Calculated properties

crystal & system & theory & remark & initial-state O 1s core-level shift (CLS) from the mean O binding energy in the defect-free film [eV] & initial-state oxygen 1s core-electron binding energy minus that of the same atom without the defect [eV] \\
\hline
low-density amorphous structure of InGaZnO4 at 4.75 grams per cubic centimetre & O atom (bonded to 1 In, 1 Ga and 1 Zn; 2.80 Å from the defect) at an O vacancy holding one H (charge -1; as H on metal; the missing O was bonded to 2 In and 1 Ga; nearest metals Ga at 1.9 Å, In at 2.0 Å, In at 3.1 Å, Zn at 3.1 Å and In at 3.8 Å) & r2SCAN & not checked against measurements; a learned potential made the glass; it may ionize in a larger cell; metals trap two of the electrons, and in HSE06 such forms are almost never as stable as charge +1; without the cell's charged background, about 0.2 eV higher per unit of positive charge; with the core hole its sign may differ & 0.13 & 0.28 \\